DFT results

We ran rev-vdW-DF2 on Si2H6* → SiH3SiH2* + H* on Mo(110) already carrying 10.7 × 10¹⁴ O adatoms/cm² (lateral cell area: 1.12 nm²) (remark: this method missed its lab check on clean surfaces' barriers; the layer has a lower arrangement that the search missed; the barrier may be too low, as DFT didn't follow the whole path; any barrier to entering the layer is left out) and found that its TS energy vs. gas-phase reactant is -0.62 eV. We ran optB88-vdW//rev-vdW-DF2 on the reaction Ru(C6H6)(chd)* → Ru(cyclo[CCHCHCHCHCH])(chd)* + H* on Ru(0001) precovered with 10.1 H per nm² (1.59 nm² cell, chd: 1,3-cyclohexadiene) (remark: the same calculation in rev-vdW-DF2 missed its lab check on clean surfaces' barriers; the search may have missed a lower arrangement of the layer; any barrier to entering the layer is left out) and found that its TS energy vs. gas-phase reactant is -0.65 eV.